Calculations on the gas-phase oxygen transfer Rh(acac)(cod) + N2O → RhO(acac)(cod) + N2 (acac: acetylacetonate, cod: 1,5-cyclooctadiene) with PBE0-D3(BJ)//ωB97X-D3(BJ) (remark: the same calculation in ωB97M-V missed its lab check on activation energies; a far lower saddle may exist) yield a transition-state enthalpy relative to the separated reactants at 298 K for the triplet pathway of 182.3 kJ/mol.
With DD-PBE0 on HSE06 geometries, we obtain for an As-for-Si substitution complexed with a Mg-for-Si substitution (AsSi–MgSi) in 4H-SiC (4H polytype, charge +1, spin 1, on the hexagonal site of Si and the quasi-cubic site of Si, about Cs symmetry, nucleus: C with 3 Si at 1.85 to 1.86 Å and 1 Mg at 2.13 Å, with the most spin) a ¹³C isotropic hyperfine parameter a$_{iso}$ of 17.1 MHz, an anisotropic ¹³C HFC A$_{aniso}$ (A∥ = A$_{iso}$ + 2A_aniso) of 21.9 MHz and a local spin population from Voronoi analysis of 0.464 electrons.
With r²SCAN, we obtain for an O atom (bonded to 2 In, 1 Ga and 1 Zn; 3.99 Å from the defect) at interstitial H (charge -1; as H on metal; nearest metals In at 1.8 Å, Ga at 1.9 Å, Ga at 2.7 Å, Ga at 3.2 Å and In at 3.2 Å) in a-In–Ga–Zn–O with cation ratio In:Ga:Zn = 2:1:1 (remark: not checked against measurements; a learned potential made the glass; the structure isn't a minimum in HSE06; usually not the lowest form at this charge; includes a lasting rearrangement of the glass; without the cell's charged background, about 0.2 eV higher per unit of positive charge; with the core hole its sign may differ) an initial-state O 1s core-level binding energy shift relative to the O average in the defect-free film of 0.38 eV and an initial-state O 1s core-level shift (CLS) from the same atom's binding energy in the pristine structure of -0.25 eV.
With PBE0-D3(BJ)/SMD//B3LYP-D4, we obtain for the aqueous cleavage of the Si-O bond of Si(OH)3-OH by water (helped by NH4⁺) (3 further explicit waters, etchant at 1 mol/L, associative path) (remark: this method missed its lab check) a relative Gibbs energy of the pre-reactive complex (25 °C, separated reactants as zero) of 13.7 kJ/mol, a G(adduct intermediate) − G(separated reactants) at 25 °C of 85.7 kJ/mol and a Gibbs free energy change from the separated reactants to the product complex at 25 °C of 14.9 kJ/mol.